First-principles data

cubic AuAl2 [Fm-3m], sodium diffusion by exchange with a vacancy, occupying the Al lattice site, associated with a missing Al atom by DFT-r2SCAN (remark: not checked against measurements) => vacancy–solute binding energy, positive for attraction 0.30 eV